Simulation summary

When a neutral Te vacancy (site 2 of 2) in La6Ge2AsTe3 [P-1] (36-atom cell, from the pure elements) is calculated with PET-OMAD-S (machine-learned potential), the E_form is 2.9 eV.

We ran GGA-PBEsol on a neutral vacancy on the magnesium sublattice in GeIn2MgO6 [R3, #146] (40-atom cell, from the pure elements) and found that its E_form is 8.7 eV.

When a neutral oxygen interstitial in ordered Hf0.75Ti0.25SSe [P-3m1, #164] (36-atom cell, from the pure elements) is calculated with rVV10, the E_form is -1.8 eV.

When a neutral vacancy on the molybdenum sublattice in FeKMo2O8 [P-3, #147] (36-atom cell, from the pure elements) is calculated with GGA-PBEsol (remark: doubtful: two programs disagree under PBEsol), the E_form is 9.9 eV.

We ran r²SCAN on a neutral oxygen interstitial in In2N7Sc2Y3 [Imm2, #44] (28-atom cell, from the pure elements) and found that its E_form is -0.1 eV.

When a neutral tin antisite on the copper site (site 1 of 6) in Cu11NiSn4 [Pmm2, #25] (32-atom cell, from the pure elements) is calculated with PET-OMat-S (machine-learned potential), the E_form is 1.2 eV.

When a neutral Pd-on-Ti antisite in ScTiPd6 [P4/mmm] (32-atom cell, from the pure elements) is calculated with PET-OMat-S (machine-learned potential), the E_form is 2.7 eV.

We ran r²SCAN+SOC on a neutral fluorine interstitial in ordered ZnSe0.125Te0.875 [Cm, #8] (32-atom cell, from the pure elements) (remark: doubtful: it includes the strain energy of another functional's geometry) and found that its E_form is -2.0 eV.

When a neutral vacancy on the cobalt sublattice in CoMoNbTi [F-43m, #216] (32-atom cell, from the pure elements) is calculated with r²SCAN (remark: doubtful), the E_form is 2.5 eV.

We ran PET-MAD-S 1.6 (machine-learned potential) on a neutral vacancy on the germanium sublattice (12-fold site) in Ge7Hf10 [P-31m, #162] (34-atom cell, Ge-rich) and found that its E_form is 3.5 eV.

When a neutral Ag vacancy in AgInBi [F-43m] (24-atom cell, from the pure elements) is calculated with r²SCAN+D3(BJ)-ATM+SOC, the E_form is 0.0 eV.

We ran r²SCAN+SOC on a neutral H interstitial in ZrTa2 [Fd-3m] (24-atom cell, Ta-rich) (remark: doubtful: it includes the strain energy of another functional's geometry) and found that its E_form is -1.0 eV.

When a neutral O vacancy (site 2 of 14) in α-Y2Si2O7 [P-1] (44-atom cell, from the pure elements) is calculated with LDA (remark: doubtful: it includes the strain energy of another functional's geometry), the E_form is 6.1 eV.

When neutral interstitial tellurium in Sc3Te4 [Pbam, #55] (28-atom cell, Sc-rich) is calculated with GGA-PBEsol, the E_form is 4.3 eV.

We ran PET-OMat-S (machine-learned potential) on a neutral In vacancy (site 4 of 6) in In6AlSb7 [P1] (28-atom cell, from the pure elements) and found that its E_form is 2.2 eV.

When a neutral vacancy on the selenium sublattice (next to 1 Ag, 2 Na and 3 Y) in AgNaSe4Y2 [P2/m, #10] (32-atom cell, from the pure elements) is calculated with r²SCAN+rVV10, the E_form is 3.6 eV.